Calculated properties

* Ce2RuZn4 [#129]: GGA-PBE ΔEf -0.35 eV/atom
* 1T-ZrS2 [P-3m1]: r2SCAN+rVV10 ΔEf -1.80 eV/atom; vs observed: formation enthalpy = -135.3 kcal/mol (298 K)